With MACE-MPA-0 (machine-learned potential), we obtain for TaNb2CN2 (space group P3m1) a formation energy of -0.76 eV per atom.
Calculations on tetragonal Sr2MnFeO6 (space group P4/mmm) ([110]–[001] shear strain: +1.5%) with DFT-PBE yield a net magnetic moment of 0.67 μB per atom.
With DFT (LDA), we obtain for monoclinic Sc4GeO8 (space group C2/m) (using the Ga4GeO8 cell parameters) a hole mass (harmonic mean over directions) of 1.790 m_e.
Calculations on monoclinic GeSi2O6 (space group C2/c) (using the SnSi2O6 cell parameters) with B3LYP yield a computed band gap of 5.04 eV.
With PET-OMat-S (machine-learned potential), we obtain for rhombohedral SnGe3 (space group R3m) ([0001]–[1-100] shear strain: +4.5%) an energy relative to the unstrained cell of 4.404 meV/atom and a shear stress of 1.179 GPa.
With WC, we obtain for tetragonal Ba2TiPbO6 (space group P4/mmm) a volume of 14.3 Å³ per atom.
With MACE-MPA-0+D3(BJ) (machine-learned potential), we obtain for 1T-SnSe2 (space group P-3m1) (+1.5% [1-100] uniaxial strain) a lowest optical phonon at the zone centre (negative if imaginary) of 115.9 cm⁻¹.
With vdW-DF-cx, we obtain for monoclinic HfZrSe4 (space group C2/m) a computed band gap of 0.25 eV.
Calculations on HfZrO4 (space group P-4m2) (-1.6% uniaxial strain along [110]) with DFT-r2SCAN (remark: doubtful) yield a hole mass (harmonic mean over directions) of 1.282 m_e.
With DFT-PBEsol, we obtain for hexagonal Mn2SeTe (space group P-6m2) (remark: doubtful) a density of states within about 0.2 eV of the Fermi level of 0.206 states/eV per atom.
Calculations on LaGaBi2O6 (space group R3) with r2SCAN+rVV10 yield a formation energy of -2.04 eV per atom.
Calculations on InBAsSb (space group Pmm2) with DFT-PBEsol yield a computed band gap of 0.00 eV.
Calculations on orthorhombic K2AgF4 (space group Cmmm) with r2SCAN+D3(BJ) (remark: doubtful: it relaxed to a cell whose proportions differ from the given one's by over 8%) yield a density of states within about 0.4 eV of the Fermi level of 0.486 states/eV per atom.
With DFT-PBEsol, we obtain for orthorhombic CaPbO2 (space group Pmma) a formation energy of -2.00 eV per atom.
Calculations on cubic In4SbP3 (space group P-43m) (+3% equibiaxial strain in (001)) with PET-OMAD-S (machine-learned potential) yield an energy relative to the unstrained cell of 10.53 meV/atom and a mean in-plane stress, positive in tension of 1.956 GPa.
Calculations on Ti2SiGeN4O2 (space group P1) (-0.5% biaxial strain in the (001) plane) with DFT-PBEsol (remark: doubtful) yield a hole mass (harmonic mean over directions) of 1.819 m_e.
With DFT-PBEsol, we obtain for orthorhombic Pb2CdFeO4 (space group Pmmm) a net magnetic moment of 0.39 μB per atom.
Calculations on orthorhombic Cd3SeTe2 (space group Imm2) with DFT-PBEsol yield a mean electron effective mass of 0.05 electron masses.
With optB88-vdW, we obtain for hcp Nb (space group P63/mmc) a density of states within about 0.2 eV of the Fermi level of 1.421 states/eV per atom and a mean Fermi velocity of 4.706 10⁵ m/s.
Calculations on tetragonal RuCo2Si3 (space group P4/mmm) with DFT-PBEsol yield a formation energy of -0.58 eV per atom.
With DFT-PBEsol, we obtain for orthorhombic InSbAlAs3 (space group Imm2) a volume of 28.0 Å³ per atom.
Calculations on Ni2SbAsO6 (space group Cmcm) with PBE+U yield a formation energy of -1.53 eV per atom.
Calculations on orthorhombic TaNbP2 (space group Imm2) (+1% [100] uniaxial strain) with DFT-PBEsol yield an energy relative to the unstrained cell of 1.033 meV/atom and a uniaxial stress, positive in tension of 2.215 GPa.
Calculations on Na4RuIrO6 (space group C2) (at 2 GPa) with PBE0@PBE yield a computed band gap of 1.62 eV.
With r2SCAN+D3(BJ), we obtain for InGaS2 (space group R3m) a volume of 23.9 Å³ per atom.
Calculations on rhombohedral Na2ClBr (space group R-3m) (using the Ag2ClBr cell parameters) with SevenNet-0 (machine-learned potential) yield an elastic constant C44 of 17.71 GPa, a Poisson's ratio (Hill average) of 0.290, a longitudinal speed of sound in a polycrystal of 4.154 km/s, a transverse speed of sound in a polycrystal of 2.257 km/s and an elastic Debye temperature of 260.9 K.
Calculations on hexagonal YLuRu6C4 (space group P6/mmm) with DFT-r2SCAN yield a density of states within about 0.4 eV of the Fermi level of 0.382 states/eV per atom.
Calculations on trigonal CrNiTe2 (space group P-3m1) (-1.5% [11-20] uniaxial strain) with DFT-PBEsol yield a lattice constant a of 3.939 Å, a lattice constant c of 5.654 Å, a density of 8.073 g/cm³, a mean distance to the nearest neighbour of 2.649 Å, a shortest distance from Cr to its first shell of neighbours of 2.692 Å and a longest distance from Cr to its first shell of neighbours of 2.827 Å.
With DFT-PBE, we obtain for InGaZnO4 (space group R3m) (+1.5% uniaxial strain along [1-100]) a volume of 12.2 Å³ per atom.
With rigid-ion Morse (force field), we obtain for SrTiO3 (space group R3m) (+2.25% biaxial strain in the (11-20) plane, other dimensions held) (remark: doubtful) an energy relative to the unstrained cell of 14.70 meV/atom and a mean in-plane stress, positive in tension of 8.205 GPa.
With DFT (LDA), we obtain for tetragonal SrCaVO4 (space group I4mm) a computed band gap of 0.00 eV.
With PET-OMat-S (machine-learned potential), we obtain for tetragonal Ba2FeNiO6 (space group P4/mmm) an elastic constant C44 of 65.09 GPa.